Simulation summary

When InGaAl2Sb4 (space group No. 6) is calculated with r2SCAN meta-GGA, the directionally averaged hole effective mass (harmonic mean) is 0.128 m_0.

When MgCd2Zn3O6 (space group R3) is calculated with DFT (PBEsol), the directionally averaged hole effective mass (harmonic mean) is 0.407 m_0, the isotropic shear modulus μ (Hill approximation) is 30.37 GPa, the aggregate Young's modulus Y (VRH) is 83.97 GPa, the highest zone-center phonon frequency of the computed cell is 561.0 cm⁻¹, the MgZnO2–CdZnO2 mixing energy (P3m1 endmembers as reference) is -3.092 meV per atom and the Voigt-Reuss-Hill Poisson ratio ν_VRH is 0.383.